Computed values

HSE predicts that ZnMg3Te4 in Cm (remark: doubtful: it includes the strain energy of another functional's geometry) has a ΔEf of -0.9 eV/atom.
r²SCAN+SOC predicts that GaPdSc in Pnma has a calculated E_gap of 0.0 eV.